Computed values

## C2/c Bi2Se3O10 (110) covered by C2 BaTi2O5 (001)
r²SCAN+rVV10 results
work of separation: 0.501 J/m²
shortest distance across: 1.73 Å
interface dipole: -1.18 eV

## P-31m CaSb2O6 (10-12) covered by I4/mmm TiAl3 (112)
r²SCAN+rVV10 results
remark: this method failed a lab check: work of separation
work of separation: 2.52 J/m²